Ti4CO (I4_1md, #109)
functional: r2SCAN
bulk elastic modulus: 196 GPa

Nb5N6 (P6_3/mcm, #193)
functional: PBEsol
resistivity of a square wire of width 8 nm at room temperature: 101.2 μΩ cm